formula & space group & method & result \\
\hline
Mn4WS8 & Cm & r2SCAN meta-GGA & calculated electronic band gap 0.12 eV \\
MgZn$_2$P$_2$ & Ibca, orthorhombic & r2SCAN meta-GGA & density ρ 3.75 g cm⁻³; energy relative to competing phases 57 meV/atom; E$_{coh}$ 2.71 eV/atom \\